Calculated properties

## Mg2 S1 Se2 Te1 Zn2 (Pmm2, no. 25)
r²SCAN results
mean atomic volume: 25.1 Å3/atom

## Cu2 Hg1 Se2 Sn1 Te2 (Fmm2, no. 42)
LAK results
calculated band gap Eg: 0.00 eV

## CaYPt4Zn2 (P-6m2)
HSE06 results
electronic DOS in a window of about ±0.2 eV centered on the Fermi energy: 0.332 states/eV per atom

## Cs1 Li1 P2 Zn2 (P-3m1, no. 164)
GW (G0W0@r2SCAN) results
calculated minimum direct energy gap: 1.999 eV

## Al3 As1 Sb2 (I-4m2, no. 119)
TPSS results
directionally averaged hole effective mass (harmonic mean): 0.203 m_0

## Al3 Cu3 Rh2 (P-62m, no. 189)
revTPSS results
mean atomic volume: 13.5 Å3/atom

## B2 In1 Mn2 (Cmmm, no. 65)
GGA-PBEsol results
unit-cell edge length a: 2.861 angstrom
unit-cell edge length b: 12.42 angstrom
length of lattice vector c: 2.865 angstrom
ρ: 8.037 g/cc
average nearest-neighbor distance: 2.061 angstrom

## Ru1 Ta2 W1 (F-43m, no. 216)
GGA-PBEsol results
electronic DOS in a window of about ±0.2 eV centered on the Fermi energy: 0.657 states/eV per atom
⟨vF⟩: 3.464 10⁵ m/s
G_Hill: 114.0 GPa
Young's modulus E in the Hill approximation: 299.8 GPa
elastic stiffness constant C11: 444.3 GPa
elastic stiffness constant C12: 181.5 GPa

## PbBrI (R-3m), +2% biaxial strain in the (0001) plane, other dimensions held
r2SCAN+D3(BJ) results
remark: without LO-TO splitting
ω_max(Γ): 127 1/cm

## MgYNO (P4/mmm)
LDA results
electron effective mass: 0.22 m_0

## Bi1 Br6 Mg1 Tl1 (P312, no. 149)
GGA-PBEsol results
elastic stiffness constant C13: 12.43 GPa
elastic stiffness constant C33: 14.55 GPa
elastic stiffness constant C44: 7.50 GPa
Poisson's ratio νH in the Hill approximation: 0.336
polycrystalline longitudinal sound velocity: 2.238 km/s
transverse acoustic velocity vT in polycrystalline form: 1.112 km/s

## Al4 As1 P3 (Amm2, no. 38)
PET-OMat-S (machine-learned potential) results
remark: without LO-TO splitting
ω_max(Γ): 418 1/cm